## Cl₁₈Ge₂Pb₃Si (#155)
r2SCAN+D3(BJ) results
remark: doubtful: it includes the strain energy of another functional's geometry
mixing energy relative to PbGeCl₆ and PbSiCl₆ in the P312 structure: -0.024 meV per atom